Computed values

Sr2Sb2Te, (101) film, about 12 Å thick (on the ordered crystal's own axes), with Bi for the outermost Sb by DFT (LDA) -> electron affinity 2.75 eV
CaGePt (#157), As-on-Ge substitution (As_Ge), 1 out of 9 by DFT-PBEsol -> density of states within about 0.4 eV of the Fermi level 0.447 states/eV per atom
SrCaPd2Ga4Si2 (C2) by PET-OMat-S (machine-learned potential) -> bulk modulus 69 GPa
Ga3Rh2RuSc3(10-10) surface (#189), 6.3 Å slab by DFT-PBEsol -> density of states within about 0.2 eV of the Fermi level 0.636 states/eV per atom
ordered SnHf0.5Zr0.5S3 (#26) by DFT-r2SCAN -> density 4.694 g/cm³, mean distance to the nearest neighbour 2.555 Å, lattice constant a 3.721 Å, lattice constant b 14.12 Å, lattice constant c 9.421 Å, mean distance from Zr to its 6 nearest neighbours 2.574 Å
La5CS4, (110) film, about 13 Å thick ({210} on the underlying cubic axes), with Gd for the outermost La by DFT-PBEsol -> density of states within about 0.2 eV of the Fermi level 0.563 states/eV per atom, spin polarisation near the Fermi level -22.50 %, largest spin moment on one atom 6.745 μB
P2Zn(1 0 0) surface (#33), 4.6 Å slab by HISS -> ionization potential 5.64 eV
ClO3SeTm (#62) by TM -> largest spin moment on one atom 1.889 μB
Ti2InN (P63/mmc), Ga substituting for In, 1 in 8 by r2SCAN-L (remark: doubtful: it includes the strain energy of another functional's geometry) -> substitution energy -0.37 eV
ordered YSn0.75Si1.25 (#5) by PET-OMAD-S (machine-learned potential) -> elastic Debye temperature 211.1 K
ordered Mg0.2Hg0.8Se0.2Te0.8 (#44), neutral vacant Hg site (Va_Hg) (site 4 of 4), 30-site supercell by DFT-PBEsol -> calculated gap between filled and empty levels 0.000 eV
Cl3GeK (#2), neutral vacant Cl site (Va_Cl) (4-fold site), 30-site supercell by DFT (LDA) -> net spin moment of the cell 1 μB, largest spin moment on one atom 0.555 μB
CSi7 (#121) by DFT-HSE06 -> calculated band gap 0.96 eV
ordered SnS0.5Se1.5 (#8), nanosheet, layer count 2 by LAK (remark: doubtful) -> electron affinity 4.94 eV
InAl2As3 (Pmn21), (100) surface, 6.2 Å film by MS0 (remark: doubtful: it includes the strain energy of another functional's geometry) -> surface energy 0.79 J/m²
HC2N3 (Cmc21), (110) surface, 3.9 Å film by PET-MAD-S 1.6 (machine-learned potential) -> surface energy 0.34 J/m²
F6NiPd(11-20) surface (#148), 9.8 Å slab by HISS -> calculated band gap 3.87 eV
Pt5Rh2(0 0 1) surface (#12), 12.2 Å slab by OFR2 (remark: doubtful: it includes the strain energy of another functional's geometry) -> surface energy 2.31 J/m²
In8PdY2 (#123), Sn-on-In substitution (Sn_In) (site 1 of 3), 1 out of 24 by r2SCAN+SOC -> density of states within about 0.4 eV of the Fermi level 0.344 states/eV per atom
ZrAu (P4/mmm) by DFT-PBEsol -> formation energy -0.54 eV per atom
Al3Fe4, (001)-cut slab, ~10 Å slab cut parallel to the {100} planes of the cubic parent structure by DFT (LDA) -> work function 3.87 eV
GeP2Se3Y6 (#2), neutral interstitial Se (Se_i), 36-site supercell by BEEF-vdW -> density of states within about 0.4 eV of the Fermi level 0.302 states/eV per atom
RbTlIn2I4 (P2/m), neutral I vacancy (next to 3 In, 1 Rb and 2 Tl), 32-atom cell, from the pure elements by DFT-PBEsol -> formation energy 2.82 eV
wolframite-type InO4V, Re-on-In substitution (Re_In), 1 out of 4 by DFT-r2SCAN (remark: doubtful) -> largest spin moment on one atom 1.185 μB
Tl3CoCl5 (I4/mcm) by DFT-HSE06 -> calculated widest gap near the Fermi level 3.764 eV, calculated gap between filled and empty levels 3.764 eV, largest spin moment on one atom 2.643 μB
InP(0 0 1) surface (#136), 10.4 Å slab by Vashishta (force field) -> surface energy 0.54 J/m² [experiment: InP (F-43m): surface energy 0.86 J/m² ((110) face, fracture surface energy)]
chalcopyrite MgP2Si by DFT-PBEsol -> calculated widest gap near the Fermi level 1.148 eV, calculated gap between filled and empty levels 1.148 eV [experiment: band gap 2.03 eV (chalcopyrite)]
AlAu2Ca (#166), Zr-on-Ca substitution (Zr_Ca), 1 out of 8 by DFT-r2SCAN -> density of states within about 0.4 eV of the Fermi level 0.436 states/eV per atom
B2PbSe4(1 0 0) surface (#97), 11.1 Å slab by r2SCAN+rVV10 -> electron affinity 3.86 eV
Pd2Si (#225), Ga-on-Si substitution (Ga_Si), 1 out of 8 by DFT-r2SCAN -> lattice constant a 5.697 Å, mean distance from the doped site to its 8 nearest neighbours 2.520 Å, change in volume per atom 0.638 %
La4Ni5PtMn2Si8 (I-42m) by DFT-r2SCAN -> density 6.817 g/cm³, mean distance to the nearest neighbour 2.543 Å, lattice constant a 5.789 Å, lattice constant c 20.04 Å, mean distance from Ni to its 4 nearest neighbours 2.367 Å, mean distance from Pt to its 4 nearest neighbours 2.532 Å
Pt3RhRu4(1 1 0) surface (#99), 5.7 Å slab by DFT-PBEsol -> density of states within about 0.2 eV of the Fermi level 1.288 states/eV per atom